wurtzite Al0.67Sc0.33N(0001) thin-film capacitor with its top and bottom Pt(111) electrodes shorted together, 8 cation planes thick, ordered alloy with zigzag chains of the rarer cation, fcc Pt strained to fit the film, abrupt single-domain model, with 1/3 N removed and 1/3 O added for each outermost cation at its top interface, polarized toward the top interface, at the interface that the polarization points away from by r2SCAN+rVV10 (remark: not checked against measurements) => density of atomic contacts across the interface between film-side N and electrode-side Pt 10.9 per nm², minimum d(N–Pt) across the interface (film N, electrode Pt) 2.09 Å, avg. contact length, film N to electrode Pt 2.13 Å, density of atomic contacts across the interface between film-side Sc and electrode-side Pt 14.5 per nm², minimum d(Sc–Pt) across the interface (film Sc, electrode Pt) 2.65 Å, avg. contact length, film Sc to electrode Pt 3.31 Å